Calculated properties

With GGA-PBE, we obtain for Sn₅Si₄C₃ (Cm) a mean distance from Sn to its nearest neighbour of 2.300 Å.
With GGA-PBEsol, we obtain for SnGe₄C (Cm) a mean distance from Sn to its nearest neighbour of 2.258 Å.